Computed values

Zn<sub>2</sub>SSe (R3m, No. 160) / r2SCAN meta-GGA / theoretical density 4.753 g/cm³ / average nearest-neighbor distance ⟨d<sub>NN</sub>⟩ 2.363 angstrom / a-axis length 3.908 angstrom / unit-cell parameter c 19.16 angstrom / mean bond length between the Zn site and its 4 nearest neighbours 2.395 angstrom
NbY<sub>3</sub>O<sub>7</sub> (Cmcm, No. 63) / r2SCAN meta-GGA / theoretical density 5.457 g/cm³ / average nearest-neighbor distance ⟨d<sub>NN</sub>⟩ 2.086 angstrom / a-axis length 10.54 angstrom / cell length b 7.296 angstrom / unit-cell parameter c 7.463 angstrom / mean radius of the first coordination shell around the yttrium site 2.341 angstrom
Zn2Cd3S3Se2 (R3m) / r2SCAN meta-GGA / theoretical density 4.943 g/cm³ / average nearest-neighbor distance ⟨d<sub>NN</sub>⟩ 2.475 angstrom / a-axis length 4.067 angstrom / unit-cell parameter c 50.82 angstrom / mean bond length between the Zn site and its 4 nearest neighbours 2.426 angstrom
BaMgSi (P4/nmm, No. 129) / DFT (PBEsol) (remark: doubtful) / theoretical density 3.786 g/cm³ / a-axis length 4.552 angstrom / mean bond length between the Ba site and its 4 nearest neighbours 3.218 angstrom [experimental value: density = 3.76 g/cm³ (anti-PbFCl type, from cell volume, X-ray), a = 4.61, c = 7.87 Å (anti-PbFCl type)]
Pd<sub>4</sub>LuLaBa<sub>2</sub>P<sub>4</sub> (C2/m, No. 12) / r2SCAN meta-GGA / theoretical density 7.188 g/cm³ / average nearest-neighbor distance ⟨d<sub>NN</sub>⟩ 2.667 angstrom / a-axis length 18.62 angstrom / cell length b 4.195 angstrom / unit-cell parameter c 7.318 angstrom / conventional-cell β 113.1 °
Al<sub>4</sub>IrPdLa<sub>2</sub> (Amm2, No. 38) / r2SCAN meta-GGA / theoretical density 6.679 g/cm³ / average nearest-neighbor distance ⟨d<sub>NN</sub>⟩ 2.673 angstrom / a-axis length 7.167 angstrom / cell length b 4.224 angstrom / unit-cell parameter c 11.24 angstrom / mean bond length between the Al site and its 12 nearest neighbours 3.109 angstrom
VSnS2Se2 (P-3m1) / rVV10 / theoretical density 4.828 g/cm³ / average nearest-neighbor distance ⟨d<sub>NN</sub>⟩ 2.578 angstrom / a-axis length 3.619 angstrom / unit-cell parameter c 11.88 angstrom / mean bond length between the V site and its 6 nearest neighbours 2.564 angstrom
Ga<sub>3</sub>PAs<sub>2</sub> (Imm2, No. 44) / r2SCAN meta-GGA / theoretical density 4.937 g/cm³ / average nearest-neighbor distance ⟨d<sub>NN</sub>⟩ 2.393 angstrom / a-axis length 3.957 angstrom / cell length b 11.86 angstrom / unit-cell parameter c 5.590 angstrom / mean bond length between the Ga site and its 4 nearest neighbours 2.422 angstrom